InP(110) (F-43m) on Ba4Ta2O9(10-10) (P63/m)
functional: r2SCAN+rVV10 with HSE06 band edges
valence band lineup (film measured from the substrate): 1.08 eV
conduction band lineup (film measured from the substrate): -3.13 eV